| Formula | Case | Theory | Remark | Result |
|---|---|---|---|---|
| free-standing ZrO2 slab (parent phase: polar orthorhombic Pca21, orientation: (001), cation layers: 8) | polar axis along c, 1×2 supercell, 1 O²⁻ transferred from the negative to the positive surface per 53 Å² | one-shot HSE06 on r2SCAN+rVV10 orbitals and geometries | not checked against measurements; the k-mesh can miss a band edge | bulk-based EA of the positively polarized surface 2.86 eV; χ (bulk CBM, P⁻ surface) 3.00 eV |
| pair of neutral C and Zn atoms in vacuum | lowest-energy state found, ratio of the interatomic potential to the unscreened nuclear repulsion | scalar-relativistic r2SCAN | not checked against measurements | screening function Φ(R = 1.5 Å) 0.000355; screening function Φ(R = 1.6 Å) -0.000282; screening function Φ(R = 1.8 Å) -0.000944 |
| the reaction H2* → 2 H* on Ir(111) precovered with 15.5 Zn per nm² | 1.03 nm² cell | harmonic transition-state theory on RPBE//rev-vdW-DF2 | only an estimate, as no saddle converged | log10 of the rate constant of the forward reaction in s⁻¹ at 200 °C -7.2; log10 of the rate constant of the forward reaction in s⁻¹ at 300 °C -4.3; log10 of the rate constant of the forward reaction in s⁻¹ at 400 °C -2.2; log10 of the reverse rate constant in s⁻¹ at 300 °C, per site at unit coverages 7.4; log10 of the reactive sticking coefficient at 300 °C -15.9 |
| interstitial oxygen in amorphous InGaZnO4 quenched at 270 K/ps | at a site where it rests at charge 0 as a peroxide ion, with O bonded to Zn at 2.00 Å, In at 2.07 Å, Ga at 2.30 Å, and O bonded to Ga at 1.95 Å, In at 2.31 Å, In at 2.56 Å | DD-PBE0 | a learned potential made the glass; not checked against measurements, and a related check on crystals missed; a single hole may be bound too weakly; one site in one model; includes a lasting rearrangement of the glass | effective correlation energy U_eff -0.55 eV |
| Ge-doped wurtzite Al0.75Sc0.25N with Ge on 12.5% of cation sites and charge-compensating vacancies on 4.17% of cation sites | zero stress, single Al28Sc12Ge6N48 SQS, lowest-energy unconstrained switching path found, 48 f.u. reversed | LDA | not checked against measurements | activation barrier for ferroelectric switching 59.9 meV per formula unit |
| P21/c Hf0.5Zr0.5O2 with 6.25% of the cations replaced by La, charge-balanced by O vacancies at 1.56% site concentration | Hf15Zr15La2O63 SQS supercell, one configuration, matched to the polar phase's (111) plane at +1% biaxial strain, own lowest-energy orientation | r2SCAN | not checked against measurements | shortest edge length of the pseudo-cubic unit cell 4.984 Å; bpc (apc ≤ bpc ≤ cpc) 5.144 Å; maximum pseudocubic lattice parameter 5.332 Å |
| the reactant complex of the gas-phase oxidative addition Rh(C2H4)Cp + NH3 → RhH(C2H4)(NH2)Cp | singlet | PW6B95-D3(BJ)//ωB97X-D3(BJ) | not checked against measurements | H − H(separated reactants) at 298 K -100.2 kJ mol⁻¹ |
| AlCl3 on clean Rh(111) | 1.01 intact molecules per nm² | vdW-DF2 | the same calculation in r2SCAN+rVV10 missed its lab check; at best metastable, as a reacted form is lower in r2SCAN+rVV10 | adsorption energy relative to ½ Al2Cl6 -0.90 eV |
| process GeFBr2(g) + e⁻ → GeFBr(g) + Br⁺(g) + 2e⁻ | - | r2SCAN-D4//ωB97X-D3(BJ) | not checked against measurements | 0 K thermochemical threshold energy 13.38 eV |
| second transition state in the aqueous oxidation of the Si-Si bond of Si(OH)-Si under the dimer of a nine-atom cage cut from Si(100) and capped with H (a cluster model of silicon) by peracetic acid | 3 further explicit waters, etchant at 1 mol/L, multistep oxidation; at this point: Si-O forms, Si-Si breaks and O-O breaks | B3LYP-D4/C-PCM | - | Si(central)–Si(leaving) bond length 2.429 Å; magnitude of the unstable-mode frequency 216 cm^-1 |
| amorphous Si3N4 with 4.3×10¹⁴ cm⁻² NH2 and 4.3×10¹⁴ cm⁻² NH | H2 adsorbed on a full inhibitor layer of CF3COOH (bound by CF3COOH + NH2* → C2O2F3* + NH3; 3.4 per nm²), lateral cell area: 1.16 nm² | transition-state theory on optB88-vdW//r2SCAN+rVV10 | r2SCAN+rVV10 missed its lab check on layers' densities and losses; one patch of a glass that a learned potential made; the slab has a lower form | Ea(molecular desorption, 250 °C) in the Arrhenius rate law 0.06 eV; log10 k_des (k_des in s⁻¹) for desorption of the intact molecule at 150 °C 11.8; log10 k_des (k_des in s⁻¹) for desorption of the intact molecule at 250 °C 12.0; log10 k_des (k_des in s⁻¹) for desorption of the intact molecule at 350 °C 12.1; log10 k_des (k_des in s⁻¹) for desorption of the intact molecule at 450 °C 12.1 |
| elementary step *NH → *H + *N on Mo(110) | - | rev-vdW-DF2 | this method missed its lab check | Ea from the adsorbed reactant 1.16 eV |
| amorphous mixed oxide of indium, gallium and zinc in the atomic proportions 1:3:6 | O atom (neighbours Ga at 1.85 Å (which has 3 O), Zn at 2.02 Å (4 O), In at 2.18 Å (6 O); 3.07 Å from the defect) at an O vacancy (charge +1; the missing O was bonded to 1 In, 1 Ga and 2 Zn; nearest metals Ga at 1.9 Å, Zn at 2.0 Å, Zn at 2.3 Å, In at 2.8 Å and Ga at 3.5 Å) | HSE06 on r2SCAN geometries | not checked against measurements; a learned potential made the glass; this form is never the stable one in HSE06 | ¹⁷O isotropic hyperfine coupling constant -40.1 MHz; ¹⁷O HFC tensor principal value of least magnitude -23.0 MHz; ¹⁷O HFC tensor principal value of intermediate magnitude -23.2 MHz; ¹⁷O hyperfine principal value (largest in magnitude) -74.0 MHz |
| α-quartz SiO2(0001) with a geminal silanol density of 9.7 nm⁻² | etch step (*O)2SiF2 + Cl2(g) → (*O)SiClF2 + *OCl (Cl2 breaking the Si-O back bond), periodic slab with a lateral area of 1.44 nm² | r2SCAN+rVV10 | charges from the smooth valence density | summed Bader partial charge of the atoms supplied by the gas (transition state) -0.42 e |
| reaction Al(C2H5)2(dmap)* → Al(C2H5)(dmap)* + C2H5* on Al-terminated θ-CuAl2(001) | dmap: 1-dimethylamino-2-propoxide | harmonic transition-state theory on rev-vdW-DF2 | this method missed its lab check on barriers; the barrier may be far too high, as the path may not begin at the reactant's lowest pose | log10 of the rate constant of the forward reaction in s⁻¹ at 200 °C 2.7; log10 of the rate constant of the forward reaction in s⁻¹ at 300 °C 4.5; log10 of the rate constant of the forward reaction in s⁻¹ at 400 °C 5.7; log10 of the reverse rate constant in s⁻¹ at 300 °C, per site at unit coverages 2.4; log10 of the reactive sticking coefficient at 300 °C -0.1 |
| gas-phase dissociation GeCl2(OEt) → GeCl(OEt) + Cl | - | B2GP-PLYP-D3(BJ)//ωB97X-D3(BJ) | not checked against measurements | BDE at 0 K 1.81 eV |
| dissociation of Al(CH3CH(CH2)CH3)Br* into AlBr* and CH3CH(CH2)CH3* on Al-terminated γ-TiAl(110) | - | harmonic transition-state theory on RPBE//rev-vdW-DF2 | - | log10 of the rate constant of the forward reaction in s⁻¹ at 200 °C 7.7; log10 of the rate constant of the forward reaction in s⁻¹ at 300 °C 8.5; log10 of the rate constant of the forward reaction in s⁻¹ at 400 °C 9.0; log10 of the reverse rate constant in s⁻¹ at 300 °C, per site at unit coverages 10.2 |
| bare monoclinic-phase HfO2 (-111) substrate | surface Hf atom (bonded to 6 O, and to F of the adsorbate; 0.8 Å below the adsorbate-free surface's top heavy atom) beside the adsorbed product of the step MoF6 → MoF5* + F*, surface coverage 0.76 nm⁻² | r2SCAN on r2SCAN+rVV10 geometries | the product may have lower forms | Hf Bader charge (ground state) 2.66 e; final-state partial charge on Hf from Bader analysis, including the charge of the core hole 2.81 e |
| Ni(acac) adsorbed on Ni/Si-terminated NiSi(111) | acac: acetylacetonate | optB88-vdW//rev-vdW-DF2 | the same calculation in rev-vdW-DF2 missed its lab check | formation energy taking Ni(s), CH4(g), H2O(g) and H2(g) as the reference states 2.80 eV |
| amorphous In-Zn oxide (In:Zn = 1:1) | Zn atom (bonded to 4 O; 3.13 Å from the defect) at an O vacancy (charge +2; the missing O was bonded to 2 In and 1 Zn; nearest metals In at 2.1 Å, Zn at 2.2 Å, In at 2.3 Å, Zn at 2.9 Å and In at 2.9 Å) | HSE06 on r2SCAN geometries | such values missed their lab check; a learned potential made the glass | ⁶⁷Zn quadrupole coupling constant (C_Q) 18.5 MHz |
| sapphire (alumina) | silicon substituting for aluminum (SiAl), charge -1, C3 symmetry, atom: the defect's Si, with 3 O as neighbours | r2SCAN | - | Einstein frequency along the stiffest axis (all other atoms fixed) 560 cm^-1; single-atom vibrational frequency along the axis of intermediate stiffness with all other atoms frozen 560 cm^-1; ν̃_E (softest axis, all other atoms fixed) 495 cm^-1 |
| rutile germanium dioxide | silver substituting for germanium (AgGe), lowest formation energy configuration for each q | HSE06 | not checked against measurements | (0/-1) thermodynamic transition level above the valence band edge 1.48 eV; pressure coefficient of the energy separation from the VBM up to the (0/-1) level 11 meV/GPa; d[EC − ε(0/-1)]/dP 42 meV/GPa |
| SiFI2 on Ni-terminated δ-Ni2Si(100), axes b < a < c | - | r2SCAN+rVV10//rev-vdW-DF2 | the same calculation in rev-vdW-DF2 missed its lab check; some starts fell apart, so it may be short-lived | energy of formation from HF(g), SiH4(g), HI(g) and H2(g) -5.42 eV |
| pair of neutral As and Sb atoms in vacuum | unrestricted formalism, lowest electronic state obtained | scalar-relativistic LDA | unlike r2SCAN's | number of spin-up minus spin-down electrons with the atoms 0.4 Å apart 0.00; number of spin-up minus spin-down electrons with the atoms 0.5 Å apart 2 |